Computed values

## hexagonal Cs1 O2 Y1 [P6_3/mmc, #194]
HSE06 results
ΔEf: -2.7 eV/atom

## rhombohedral Cl8 Mn3 Na2 [R-3m, #166]
r²SCAN+rVV10 results
ΔEf: -1.8 eV/atom

## Mn2NiBe [Pmma]
r²SCAN+rVV10 results
ΔEf: -0.1 eV/atom

## cubic Cd3 Pd4 Tb1 [Im-3m, #229]
r²SCAN results
ΔEf: -0.6 eV/atom

## triclinic Cl3 O1 S1 [P1, #1]
r²SCAN+D4 results
ΔEf: -0.6 eV/atom

## monoclinic Mn1 Na2 Ni3 O8 [C2/m, #12]
r²SCAN results
ΔEf: -1.5 eV/atom

## cubic F3 Tl1 Zn1 [Pm-3m, #221]
PBE results
ΔEf: -2.1 eV/atom

## hexagonal K9 Pb1 [P-6m2, #187]
r²SCAN results
ΔEf: 0.0 eV/atom

## LiMo2O4 [P-1]
r²SCAN results
ΔEf: -2.1 eV/atom

## tetragonal O4 Pb2 Pu1 [P4/nmm, #129]
r²SCAN+rVV10 results
ΔEf: -2.3 eV/atom

## monoclinic As2 Cu2 O7 [C2/m, #12]
vdW-DF3-opt2 results
ΔEf: -1.0 eV/atom

## rhombohedral Ba1 Hf1 La1 O6 Sc1 [R3, #146]
HSE06 results
ΔEf: -3.5 eV/atom

## RbCrBr3 [Pm-3m]
r²SCAN+rVV10 results
ΔEf: -1.4 eV/atom

## PbCl2-type CaF2
PBE results
ΔEf: -3.9 eV/atom
lab value: CaF2 (fluorite, Fm-3m): formation enthalpy -1215 kJ/mol (298 K)

## CuCoF6 [R-3]
HSE06 results
ΔEf: -1.8 eV/atom

## Rb2HgO2 [P42/mcm]
r²SCAN+rVV10 results
ΔEf: -1.1 eV/atom

## rhombohedral Cd2 Mg2 Na1 P3 [R-3m, #166]
PBEsol results
ΔEf: -0.4 eV/atom

## orthorhombic Fe1 O6 Pb2 Ta1 [Amm2, #38]
r²SCAN+U results
ΔEf: -2.1 eV/atom

## cubic La1 Se3 [Pm-3m, #221]
PBE results
ΔEf: -0.9 eV/atom

## monoclinic Al4 Ce1 Ru5 [C2/m, #12], no spin
r²SCAN results
ΔEf: -0.6 eV/atom

## tetragonal Cu2 Mg1 Si1 Te4 [I-42m, #121]
HSEsol results
ΔEf: -0.4 eV/atom

## Hf4S [P63/mmc]
r²SCAN+rVV10 results
ΔEf: -0.7 eV/atom

## Ba3SiO3 [I-42m]
r²SCAN results
ΔEf: -2.5 eV/atom

## KTl3F6 [R3]
HSE06 results
ΔEf: -2.1 eV/atom

## TlNi2Se2 [I4/mmm]
r²SCAN+rVV10 results
ΔEf: -0.3 eV/atom

## trigonal Ni2 O6 Y1 [P-31m, #162]
r²SCAN results
ΔEf: -1.6 eV/atom

## triclinic As2 Cs1 Na1 O6 [P1, #1]
r²SCAN results
ΔEf: -1.6 eV/atom

## hexagonal Be1 P1 Sc1 [P6_3/mmc, #194]
r²SCAN results
ΔEf: -1.0 eV/atom

## rhombohedral In1 Lu1 O3 [R3c, #161]
r²SCAN results
ΔEf: -2.8 eV/atom

## rhombohedral Hf3 Mn2 O8 [R-3m, #166]
PBE results
ΔEf: -2.7 eV/atom

## tetragonal Co1 Fe1 Rh3 Sn1 [I4/mmm, #139]
r²SCAN results
ΔEf: -0.2 eV/atom

## orthorhombic Br3 K1 V1 [Pnma, #62]
r²SCAN results
ΔEf: -1.6 eV/atom